Pd in place of one Si atom 3.2 Å below the Si-terminated Mo3Si(110) surface; r2SCAN+rVV10 on rescaled rev-vdW-DF2 geometries (remark: the same calculation in rev-vdW-DF2 missed its lab check on pure metals); substitution energy of Pd for Si relative to bulk Pd and bulk Si 1.51 eV